Simulation summary

[r²SCAN] ZrTiSn2Se2 (#99), at 3 GPa: change in volume = -2.844 %
[r2SCAN+D3(BJ)] Zr4S5Se2Te (#156), at 6 GPa: change in volume = -11.46 %
[r²SCAN] Bi2Te3 (R-3m), at 2 GPa: change in volume = -3.975 %
[GGA-PBEsol] Ge5SSe3Te (#160), at 2 GPa: change in volume = -3.667 %